Crystal	Symmetry	Theory	Effective density of states in the valence band at room temperature [cm⁻³]	Splitting between the top valence band and the next same-spin band [eV]	E<sub>VBM</sub> − E<sub>VBM</sub>(opposite spin) [eV]
BaMo<sub>2</sub>O<sub>14</sub>P<sub>4</sub>	C2/c	r2SCAN+U	4.3e+20	0.00	0.33